First-principles data

PBE+SOC gives Cu₃In in Pm3̄m a cell volume per atom of 14 A^3/atom. PET-MAD-S 1.6 (machine-learned potential) gives ordered Hg₀.₅Zn₀.₅S₀.₅Se₀.₅ in P3m1 (-0.8% biaxial strain parallel to (0001)) a cell volume per atom of 24 A^3/atom. GGA-PBEsol predicts that Co₃Pd in P6̄m2 has a cell volume per atom of 12 A^3/atom. SevenNet-0 (machine-learned potential) gives Co₃Cu₅ in P2/m a cell volume per atom of 12 A^3/atom.